DFT results

Compound; Symmetry; System; Functional; Total magnetic moment per atom [μB per atom]
AmCl₃; P6₃/m; -; MVS; 1.50
(100)-oriented Co₄PtNi₈ surface; C2/m; 11.7 Å film; HSE06; 1.16